First-principles data

crystal, system, method, remark, result
amorphous In-Ga-Zn-O (In:Ga:Zn = 10:1:1), "In atom (with a share of the trapped electrons; neighbours O at 2.17, 2.19, 2.20 and 2.39 Å; nearest metal In at 2.97 Å; 1.95 Å from the defect) at an O vacancy with one H 3.6 Å away (charge -1; as H on metal; the missing O was bonded to 3 In and 1 Zn; the metals nearest to the vacant site are In at 1.7 Å, In at 2.0 Å, In at 2.3 Å, In at 3.5 Å and In at 3.9 Å)", r2SCAN, "such values missed their lab check, which had only other elements; a learned potential made the glass; it may ionize in a larger cell; metals trap two of the electrons, and in HSE06 such forms are almost never as stable as charge +1", ¹¹⁵In NQCC (C_Q) -230 MHz; asymmetry parameter of the nuclear quadrupole interaction 0.76
a-In-Zn-O (cation ratio In:Zn = 1:1), "In atom (neighbours O at 2.13, 2.15, 2.21, 2.22 and 2.28 Å; H at 1.93 Å; nearest metal Zn at 3.13 Å; 1.92 Å from the defect) at an O vacancy holding one H (charge +1; as H on metal; the missing O was bonded to 3 In; nearest metals In at 1.9 Å, In at 2.3 Å, In at 2.6 Å, Zn at 3.3 Å and Zn at 3.3 Å)", LAK on r²SCAN geometries, "such values missed their lab check, which had only other elements; a learned potential made the glass; includes a lasting rearrangement of the glass", ¹¹⁵In NQCC (C_Q) 146 MHz; asymmetry parameter of the nuclear quadrupole interaction 0.41
amorphous In-Ga-Zn oxide (In:Ga:Zn = 2:3:1), "In atom (bonded to 5 O; to 6 O without the defect; 2.85 Å from the defect) at interstitial H (charge +1; as a hydroxyl; nearest metals Ga at 2.5 Å, In at 2.7 Å, In at 2.9 Å, Zn at 3.1 Å and Ga at 3.1 Å)", r2SCAN, "such values missed their lab check, which had only other elements; a learned potential made the glass", ¹¹⁵In NQCC (C_Q) 281 MHz; asymmetry parameter of the nuclear quadrupole interaction 0.45
a-In-Ga-O (cation ratio In:Ga = 1:1), "In atom (bonded to 5 O; 3.74 Å from the defect) at interstitial H (charge +1; as a hydroxyl; nearest metals Ga at 2.3 Å, Ga at 2.5 Å, In at 2.7 Å, In at 2.8 Å and Ga at 3.3 Å)", LAK on r²SCAN geometries, "such values missed their lab check, which had only other elements; a learned potential made the glass; includes a lasting rearrangement of the glass; the sign means little, as η is near 1", ¹¹⁵In NQCC (C_Q) 127 MHz
amorphous In-Ga oxide (In:Ga = 3:1), "In atom (bonded to 6 O; 3.58 Å from the defect) at interstitial H (charge +1; as a hydroxyl; nearest metals Ga at 2.4 Å, In at 2.6 Å, In at 2.7 Å, In at 3.4 Å and In at 3.6 Å)", HSE06 on r²SCAN geometries, "such values missed their lab check, which had only other elements; a learned potential made the glass", ¹¹⁵In NQCC (C_Q) 329 MHz
amorphous In-Ga-Zn oxide (In:Ga:Zn = 2:1:3), "In atom (bonded to 6 O; 2.63 Å from the defect) at interstitial H (charge -1; as a hydroxyl; nearest metals Zn at 2.6 Å, Zn at 2.6 Å, In at 2.6 Å, In at 2.8 Å and In at 2.8 Å)", HSE06 on r²SCAN geometries, "such values missed their lab check, which had only other elements; a learned potential made the glass; it may ionize in a larger cell; metals trap two of the electrons, and in HSE06 such forms are almost never as stable as charge +1; includes a lasting rearrangement of the glass", ¹¹⁵In NQCC (C_Q) 153 MHz
amorphous In-Ga-Zn-O (In:Ga:Zn = 3:1:1), "In atom (bonded to 6 O; 3.50 Å from the defect) at interstitial H (charge +1; as a hydroxyl; nearest metals In at 2.5 Å, Ga at 2.6 Å, Zn at 2.6 Å, In at 2.6 Å and In at 2.7 Å)", r2SCAN, "such values missed their lab check, which had only other elements; a learned potential made the glass", ¹¹⁵In NQCC (C_Q) 275 MHz; asymmetry parameter of the nuclear quadrupole interaction 0.53
a-In-Ga-O (cation ratio In:Ga = 2:1), "In atom (bonded to 5 O at 2.06 to 2.19 Å), quenched sample no. 4, free of defects", HSE06 on r²SCAN geometries, "such values missed their lab check, which had only other elements; a learned potential made the glass", ¹¹⁵In NQCC (C_Q) -165 MHz
amorphous In-Ga-Zn-O (In:Ga:Zn = 4:1:1), "In atom (bonded to 5 O at 2.06 to 2.47 Å), quenched sample no. 6, free of defects", HSE06 on r²SCAN geometries, "such values missed their lab check, which had only other elements; a learned potential made the glass", ¹¹⁵In NQCC (C_Q) -199 MHz
a-In-Zn-O (cation ratio In:Zn = 5:1), "In atom (bonded to 5 O at 2.09 to 2.22 Å), quenched sample no. 3, free of defects", HSE06 on r²SCAN geometries, "such values missed their lab check, which had only other elements; a learned potential made the glass", ¹¹⁵In NQCC (C_Q) 264 MHz
amorphous In-Zn oxide (In:Zn = 1:3), "In atom (bonded to 5 O at 2.09 to 2.25 Å), defect-free, quenched sample 7", r2SCAN, "such values missed their lab check, which had only other elements; a learned potential made the glass", ¹¹⁵In NQCC (C_Q) 279 MHz; asymmetry parameter of the nuclear quadrupole interaction 0.85
amorphous In-Ga-Zn oxide (In:Ga:Zn = 1:3:2), "In atom (with a share of the trapped electrons; neighbours O at 2.05, 2.19 and 2.27 Å; nearest metal In at 2.91 Å; 1.8 Å from the defect) at an O vacancy with one H 2.5 Å away (charge -1; as H on metal; the missing O was bonded to 2 In, 1 Ga and 1 Zn; the metals nearest to the vacant site are In at 1.8 Å, In at 1.9 Å, Ga at 2.3 Å, Zn at 2.5 Å and Zn at 3.7 Å)", r2SCAN, "such values missed their lab check, which had only other elements; a learned potential made the glass; metals trap two of the electrons, and in HSE06 such forms are almost never as stable as charge +1", ¹¹⁵In NQCC (C_Q) -364 MHz; asymmetry parameter of the nuclear quadrupole interaction 0.69
low-density a-InGaZnO₄ model with ρ = 5.24 g·cm⁻³, "In atom (bonded to 6 O; 3.94 Å from the defect) at an O vacancy with one H 2.5 Å away (charge -1; as H on metal; the missing O was bonded to 1 In and 2 Zn; the metals nearest to the vacant site are Zn at 1.2 Å, In at 1.9 Å, Zn at 2.8 Å, Ga at 3.1 Å and Ga at 3.4 Å)", r2SCAN, "such values missed their lab check, which had only other elements; a learned potential made the glass; metals trap two of the electrons, and in HSE06 such forms are almost never as stable as charge +1", ¹¹⁵In NQCC (C_Q) -333 MHz; asymmetry parameter of the nuclear quadrupole interaction 0.75
amorphous In-Ga-Zn-O (In:Ga:Zn = 3:2:1), "In atom (with a share of the trapped electrons; neighbours O at 2.14, 2.26, 2.27 and 2.34 Å; nearest metal In at 3.00 Å; 4.72 Å from the defect) at interstitial H (charge -1; as a hydroxyl; nearest metals In at 2.4 Å, Zn at 2.4 Å, In at 2.5 Å, Ga at 2.6 Å and In at 3.1 Å)", r2SCAN, "such values missed their lab check, which had only other elements; a learned potential made the glass; metals trap two of the electrons, and in HSE06 such forms are almost never as stable as charge +1", ¹¹⁵In NQCC (C_Q) 278 MHz; asymmetry parameter of the nuclear quadrupole interaction 0.58
amorphous In-Ga-Zn-O (In:Ga:Zn = 2:1:1), "In atom (bonded to 4 O; to 5 O without the defect; 2.12 Å from the defect) at an O vacancy (charge 0; the missing O was bonded to 3 In and 1 Zn; nearest metals Zn at 1.5 Å, In at 2.1 Å, In at 2.1 Å, In at 2.6 Å and In at 3.5 Å)", LAK on r²SCAN geometries, "such values missed their lab check, which had only other elements; a learned potential made the glass; it may ionize in a larger cell", ¹¹⁵In NQCC (C_Q) 231 MHz
amorphous In-Ga-Zn-O (In:Ga:Zn = 3:1:2), "In atom (neighbours O at 2.11, 2.13, 2.16, 2.22, 2.33 and 2.39 Å; nearest metal Ga at 2.90 Å; 3.64 Å from the defect) at an O vacancy (charge +2; the missing O was bonded to 1 In, 2 Ga and 1 Zn; nearest metals Zn at 2.2 Å, Ga at 2.3 Å, Ga at 2.4 Å, In at 2.5 Å and Zn at 3.4 Å)", r2SCAN, "such values missed their lab check, which had only other elements; a learned potential made the glass; the sign means little, as η is near 1", ¹¹⁵In NQCC (C_Q) -188 MHz; asymmetry parameter of the nuclear quadrupole interaction 0.95
a-In-Zn-O (cation ratio In:Zn = 2:1), "In atom (bonded to 6 O at 2.16 to 2.33 Å), quenched sample no. 3, free of defects", r2SCAN, "such values missed their lab check, which had only other elements; a learned potential made the glass; the sign means little, as η is near 1", ¹¹⁵In NQCC (C_Q) -136 MHz; asymmetry parameter of the nuclear quadrupole interaction 0.99
amorphous In-Ga-Zn oxide (In:Ga:Zn = 1:4:1), "In atom (bonded to 6 O; 3.01 Å from the defect) at interstitial H (charge -1; as a hydroxyl; nearest metals Ga at 2.5 Å, Zn at 2.7 Å, In at 2.7 Å, Ga at 3.0 Å and In at 3.0 Å)", HSE06 on r²SCAN geometries, "such values missed their lab check, which had only other elements; a learned potential made the glass; it may ionize in a larger cell; metals trap two of the electrons, and in HSE06 such forms are almost never as stable as charge +1; includes a lasting rearrangement of the glass", ¹¹⁵In NQCC (C_Q) 254 MHz
amorphous In-Zn oxide (In:Zn = 1:2), "In atom (bonded to 4 O; 3.68 Å from the defect) at an O vacancy holding one H (charge +1; as H on metal; the missing O was bonded to 1 In and 3 Zn; nearest metals Zn at 1.7 Å, In at 1.9 Å, Zn at 2.2 Å, Zn at 2.7 Å and In at 3.3 Å)", HSE06 on r²SCAN geometries, "such values missed their lab check, which had only other elements; a learned potential made the glass; the sign means little, as η is near 1", ¹¹⁵In NQCC (C_Q) 182 MHz
amorphous In₂O₃ (a-In₂O₃), "In atom (bonded to 4 O; 3.77 Å from the defect) at an O vacancy (charge 0; the missing O was bonded to 3 In; nearest metals In at 1.8 Å, In at 2.0 Å, In at 2.6 Å, In at 3.5 Å and In at 3.8 Å)", HSE06 on r²SCAN geometries, "such values missed their lab check, which had only other elements; a learned potential made the glass; the structure isn't a minimum in HSE06; the sign means little, as η is near 1", ¹¹⁵In NQCC (C_Q) -122 MHz
amorphous In-Ga-Zn oxide (In:Ga:Zn = 5:1:6), "In atom (bonded to 4 O and 1 H; to 5 O without the defect; 2.17 Å from the defect) at an O vacancy holding two H (charge +2; as one H on metal and a hydroxyl; the missing O was bonded to 2 In and 1 Ga; nearest metals Ga at 1.8 Å, In at 2.3 Å, In at 2.4 Å, Zn at 3.4 Å and Zn at 3.7 Å)", LAK on r²SCAN geometries, "such values missed their lab check, which had only other elements; a learned potential made the glass", ¹¹⁵In NQCC (C_Q) -331 MHz
amorphous In-Ga-Zn oxide (In:Ga:Zn = 2:1:2), "In atom (bonded to 5 O; 3.67 Å from the defect) at interstitial H (charge +1; as a hydroxyl; nearest metals Zn at 2.5 Å, Zn at 2.5 Å, Ga at 2.5 Å, In at 2.7 Å and In at 3.2 Å)", r2SCAN, "such values missed their lab check, which had only other elements; a learned potential made the glass", ¹¹⁵In NQCC (C_Q) 143 MHz; asymmetry parameter of the nuclear quadrupole interaction 0.62
a-In-Ga-O (cation ratio In:Ga = 1:2), "In atom (bonded to 7 O; to 6 O without the defect; 3.79 Å from the defect) at an O vacancy holding one H (charge -1; as H on metal; the missing O was bonded to 1 In and 2 Ga; nearest metals Ga at 1.6 Å, In at 1.7 Å, Ga at 2.1 Å, Ga at 3.2 Å and Ga at 3.8 Å)", r2SCAN, "such values missed their lab check, which had only other elements; a learned potential made the glass; metals trap two of the electrons, and in HSE06 such forms are almost never as stable as charge +1", ¹¹⁵In NQCC (C_Q) 233 MHz; asymmetry parameter of the nuclear quadrupole interaction 0.02